Computed values

- gas-phase reaction of the acetylacetonate complex Ir(acac)(CO)₂ with PH₃ to form Ir(PH₂)(CO)₂ and enol acetylacetone, Hacac: acetylacetone (enol), acac: acetylacetonate: ωB97X-D3(BJ) newly formed Ir–P bond distance in product 1 2.19 angstrom, Ir–P Mayer bond order in the first product (new bond) 1.43, Hirshfeld charge of Ir in the first product -0.06 e, length of the newly formed H–O bond in the second product 1.01 angstrom, Mayer bond order (MBO) of the newly formed H–O bond in the second product 0.86